* tetragonal Zr2CS2 (I4/mmm): GGA-PBE (remark: doubtful: it includes the strain energy of another functional's geometry) formation energy -0.9 eV atom⁻¹
* Cs2Rb2Cl3Br (P4mm), -0.8% biaxial strain in the (100) plane: PET-MAD-S 1.6 (machine-learned potential) strain energy Es 0.496 meV atom⁻¹, average in-plane stress (tensile positive) -0.304 GPa